Calculated properties

DFT-r2SCAN gives the (131) surface of MgHfZrN3 (C2/m) a work function Φ of 2.1 eV.
DFT-r2SCAN predicts that a (110)-oriented surface of Ca2InPb (Fm-3m, cubic) has a work function Φ of 3.4 eV.
DFT-r2SCAN predicts that a (001)-oriented surface of Ra2Pb (Pnma, orthorhombic) has a work function Φ of 2.4 eV.
DFT-PBEsol predicts that a (21-30)-oriented surface of MoZn2 (P63/mmc, hexagonal) has a work function Φ of 4.3 eV.
DFT-r2SCAN predicts that a (113)-oriented surface of Nb6IrSi (Pmna, orthorhombic) has a work function Φ of 3.9 eV.
DFT-r2SCAN gives the (111) surface of Cu3Ga (Pm-3m) a work function Φ of 4.8 eV.
DFT-r2SCAN predicts that a (310)-oriented surface of ordered Ta0.75Nb0.25 (Pm-3n, cubic) has a work function Φ of 4.0 eV.
DFT-r2SCAN predicts that a (01-11)-oriented surface of Ca9In3O2 (P-3m1, trigonal) has a work function Φ of 3.0 eV.
DFT-r2SCAN predicts that the (010) surface of TaPt3 (Pmmn) has a work function Φ of 5.1 eV.
DFT-r2SCAN gives a (101)-oriented surface of NiCd (P4/mmm, tetragonal) (without spin polarization) a work function Φ of 4.5 eV.
DFT-r2SCAN predicts that a (01-11)-oriented surface of Pt2ZnGa2 (P-3m1, trigonal) has a work function Φ of 4.6 eV.
DFT-r2SCAN predicts that the (112) surface of MgPt5Si (P4/mmm) has a work function Φ of 5.1 eV.
DFT-r2SCAN predicts that a (221)-oriented surface of PaOs3B (Pm-3m, cubic) has a work function Φ of 4.4 eV.
DFT-r2SCAN predicts that a (001)-oriented surface of MgHf2N3 (Immm, orthorhombic) has a work function Φ of 1.9 eV.
r²SCAN+rVV10 gives a (151)-oriented surface of BaAg2P4 (Fddd, orthorhombic) a work function Φ of 4.2 eV.
r²SCAN+rVV10 gives a (01-12)-oriented surface of K2HfReO6 (R-3m, rhombohedral) a work function Φ of 3.0 eV.
DFT-r2SCAN gives the (10-11) surface of Y2Re3Ru (P63/mmc) a work function Φ of 3.1 eV.
DFT-r2SCAN predicts that a (10-12)-oriented surface of ordered Sr0.5Ca0.5Ga2 (P6/mmm, hexagonal) has a work function Φ of 3.3 eV.
DFT-r2SCAN predicts that the (113) surface of Li2MgGa (P4/nmm) has a work function Φ of 3.6 eV.
r²SCAN+rVV10 predicts that a (01-12)-oriented surface of Cu3Se4 (R-3m, rhombohedral) has a work function Φ of 5.3 eV.
DFT-r2SCAN predicts that a (112)-oriented surface of MnCo2Ga4 (P4/mmm, tetragonal) has a work function Φ of 4.6 eV.
DFT-r2SCAN gives a (001)-oriented surface of Ni3P2 (C2/m, monoclinic) (without spin polarization) a work function Φ of 5.2 eV.
r²SCAN+D4 gives a (0001)-oriented surface of Pt2Te3 (R-3m, rhombohedral) a work function Φ of 4.6 eV.
r²SCAN+D4 predicts that the (0001) surface of A7 P (R-3m) has a work function Φ of 4.5 eV. When P (black phosphorus, Cmce) is measured, the work function is 4.03 eV (bulk, before Cs2CO3 deposition, in situ UPS).
r²SCAN+rVV10 predicts that a (0001)-oriented surface of Cs2RbO (P-3m1, trigonal) has a work function Φ of 2.3 eV.
DFT-r2SCAN predicts that a (120)-oriented surface of SrLa4Pb2GeBi (C2/m, monoclinic) has a work function Φ of 3.2 eV.
DFT-PBEsol predicts that the (001) surface of Sc4SbI5 (C2/m) has a work function Φ of 3.5 eV.
DFT-r2SCAN predicts that a (110)-oriented surface of Mo4ReSi3 (I4/mcm, tetragonal) has a work function Φ of 4.8 eV.
DFT-r2SCAN gives the (0001) surface of Mg2AgB3 (R-3m) a work function Φ of 4.1 eV.
DFT-r2SCAN predicts that a (211)-oriented surface of L12 TiNi3 (Pm-3m, cubic) (without spin polarization) has a work function Φ of 4.5 eV.
DFT-r2SCAN predicts that the (201) surface of TiNbRu2 (Cmmm) has a work function Φ of 4.5 eV.
DFT-r2SCAN gives a (131)-oriented surface of TaW2B (Cmcm, orthorhombic) a work function Φ of 4.5 eV.